DFT results

the RPA on formation and cohesion (on r2SCAN's orbitals) predicts that CaTi2N3 (space group P-3m1) has an E$_{coh}$ (RPA) of 5.72 eV/atom. the RPA on formation and cohesion (on r2SCAN's orbitals) gives w-InN an E$_{coh}$ (RPA) of 3.66 eV/atom. Experimentally, InN (P63mc) has a cohesive energy of 3.86 eV per atom (heats of formation). the RPA on formation and cohesion (on r2SCAN's orbitals) predicts that GeTi$_2$ (space group P$\bar{6}$2m) has an E$_{coh}$ (RPA) of 5.00 eV/atom. the RPA on formation and cohesion (on r2SCAN's orbitals) predicts that AlFe$_2$Ti (space group Fm$\bar{3}$m) has an E$_{coh}$ (RPA) of 4.46 eV/atom. the RPA on formation and cohesion (on r2SCAN's orbitals) gives N$_8$Ti$_7$ (space group Fm$\bar{3}$m) an E$_{coh}$ (RPA) of 6.31 eV/atom. the RPA on formation and cohesion (on r2SCAN's orbitals) predicts that Re$_5$WZr$_3$ (space group R$\bar{3}$m) has an E$_{coh}$ (RPA) of 7.60 eV/atom. the RPA on formation and cohesion (on r2SCAN's orbitals) predicts that CaHf2ZrN4 (space group R-3m) has an E$_{coh}$ (RPA) of 6.67 eV/atom.